crystal & space group & method & result & measured \\
\hline
RbNaMoO$_{4}$ & #4 & r2SCAN & bulk elastic modulus 26 GPa & - \\
GdWB$_{4}$ & #65 & PBE & density ρ 9.88 g/cm3; energy relative to the most stable decomposition products 6 meV/atom; cohesive energy (E$_{coh}$) 6.75 eV atom⁻¹; N(E$_{F}$) 0.06 per eV per atom & - \\
monoclinic Ca$_{2}$CdO$_{6}$W & P2$_{1}$/c, no. 14 & r2SCAN & volume 13 Å³/atom & - \\
CsBH$_{4}$S$_{4}$ & #82 & HSE06 & computed band gap 5.3 eV & - \\
Be7C2N2 & Fd-3m & r2SCAN & density ρ 2.59 g/cm3; cohesive energy (E$_{coh}$) 5.30 eV atom⁻¹ & - \\
NaCaP & #216 & PBE & volume 26 Å³/atom & - \\
Fe$_{3}$P & #225 & r2SCAN & magnetic moment per atom 1.6 μB per atom & Fe3P (I-4): saturation moment per atom 1.35 μB \\
Eu5Nb4O16(AsO4) & I41/a & r2SCAN & density ρ 6.61 g/cm3; energy relative to the most stable decomposition products 3 meV/atom; cohesive energy (E$_{coh}$) 6.19 eV atom⁻¹ & - \\